Calculated properties

- MnCoNi₆ (Pmm2): DFT (LDA) (remark: doubtful: it includes the strain energy of another functional's geometry) formation energy 0.01 eV per atom
- W₆InSn (Pm-3): DFT (LDA) (remark: doubtful: it includes the strain energy of another functional's geometry) formation energy 0.35 eV per atom
- TaHf2C2 (R-3m): RPA@r2SCAN formation energy -0.79 eV per atom
- CrCu₂Pd (Fm-3m): vdW-DF-C09 (remark: not the ground state; doubtful: it includes the strain energy of another functional's geometry) formation energy 0.20 eV per atom
- Ba2AuP (R3m): DFT (PBEsol) formation energy -0.82 eV per atom
- GdAgOSe (P4/nmm): hybrid DFT (HSE06) formation energy -2.05 eV per atom
- SbSe2 (C2/m), started as C2/m: HSE06+D3(BJ) (remark: doubtful: it includes the strain energy of another functional's geometry) formation energy -0.22 eV per atom
- SbNO₂F₆ (Cmmm): DFT (r2SCAN) (remark: doubtful: it includes the strain energy of another functional's geometry) formation energy -1.76 eV per atom